First-principles data

Sb₂RuAlO₆ (C2/m) by r2SCAN => density of states within about 0.2 eV of the Fermi level 0.192 states/eV per atom, spin polarisation near the Fermi level -87.18 %, largest spin moment on one atom 0.762 μB